Simulation summary

- glassy InGaZnO$_4$, O atom (bonded to 1 In, 1 Ga and 2 Zn; 3.89 Å from the defect) at interstitial H (charge -1; as H on metal; nearest metals Ga at 1.6 Å, Zn at 1.8 Å, Zn at 2.9 Å, Zn at 3.2 Å and Zn at 3.3 Å): DFT-r2SCAN (remark: not checked against measurements; a learned potential made the glass; the structure isn't a minimum in HSE06; usually not the lowest form at this charge; without the cell's charged background, about 0.2 eV higher per unit of positive charge; with the core hole its sign may differ) initial-state O 1s core-level shift (CLS) from the mean O binding energy in the defect-free film 0.05 eV, initial-state ΔBE(O 1s) vs. the same atom without the defect 0.01 eV